monoclinic yttrium calcium oxyborate (Cm, No. 8) by HSE => net magnetization 0.00 μB/atom
PrPd2Cu2Ag (Imm2) by r²SCAN (remark: 4f moments left out) => net magnetization 0.00 μB/atom
monoclinic NiSn(BO3)2 (P2/c, No. 13) by r²SCAN+U => net magnetization 0.00 μB/atom
rhombohedral Sb4Te3Se3 (R3m, No. 160) by optB86b-vdW => net magnetization 0.00 μB/atom
monoclinic Ti4GeSi3 (P2_1/m, No. 11) by r²SCAN => net magnetization 0.00 μB/atom
tetragonal CuZn2AlSe4 (I-42m, No. 121) by r²SCAN+rVV10 => net magnetization 0.00 μB/atom
tetragonal SrCO (I4mm, No. 107) by r²SCAN => net magnetization 0.00 μB/atom
tetragonal LiSc4Pt3 (I4/mmm, No. 139) by r²SCAN => net magnetization 0.00 μB/atom
tetragonal TiTaC2 (P4/mmm, No. 123) by r²SCAN => net magnetization 0.00 μB/atom
tetragonal MgMn5O8 (I-4m2, No. 119) by HSE (remark: the magnetic order is undecided) => net magnetization 0.36 μB/atom
cubic In3GaP4 (P-43m, No. 215) by r²SCAN+rVV10 => net magnetization 0.00 μB/atom
hexagonal ZrFe3 (P6_3/mmc, No. 194) by r²SCAN+rVV10 => net magnetization 1.50 μB/atom
cubic Ba24W7O42(SO6) (Fm-3m, No. 225) by r²SCAN => net magnetization 0.00 μB/atom
Hg2MnBr6 (P-31m) by r²SCAN+rVV10 => net magnetization 0.00 μB/atom
cubic MgPtBi (F-43m, No. 216) by r²SCAN => net magnetization 0.00 μB/atom
Pd3S8 (R-3) by r²SCAN => net magnetization 0.00 μB/atom